Computed values

| Crystal | Space group | System | Functional | Result |
|---|---|---|---|---|
| BaAl4O7 | Pmn21 | gallium-for-aluminum substitution (site 2 of 2), doped with 6.25% gallium | GGA-PBEsol | median energy of the optical transitions 10.62 eV |
| MgZnSe2 | Cm | - | SG4 | calculated widest gap near the Fermi level 1.784 eV; calculated gap between filled and empty levels 1.784 eV |
| Mg2BrI3 | Pm | ultrathin sheet, 1 layer thick | LDA | electron affinity 3.03 eV |
| Cu2ZnSiSe2Te2 | C2 | boron-for-silicon substitution, sublattice concentration 1/4 | GGA-PBEsol | calculated widest gap near the Fermi level 0.450 eV; calculated gap between filled and empty levels 0.000 eV |
| WCr3 | P4/mmm | neutral interstitial boron atom, periodic cell with 32 atoms | GGA-PBEsol | density of states within about 0.4 eV of the Fermi level 0.766 states/eV per atom; net spin moment of the cell 0.000 μB; largest spin moment on one atom 0.000 μB |
| Ba2Ag2AsSb | P-6m2 | neutral Ba vacancy, 24-atom cell | r²SCAN | mean outward shift of the defect site's first shell of neighbours -0.033 Å; largest shift of a host atom 0.173 Å |
| Sc4Pd2AuGa(10-10) | R-3m | d_slab = 6.7 Å | MS1 | work function 3.37 eV |
| InAl4P2As3 | Imm2 | - | PBEsol+D3(BJ) | electron effective mass 0.38 electron masses |